First-principles data

compound & space group & method & cell volume per atom [Å³/atom] \\
\hline
orthorhombic Sr₂Cu₅Ga₄ & Fmmm, #69 & r²SCAN & 18 \\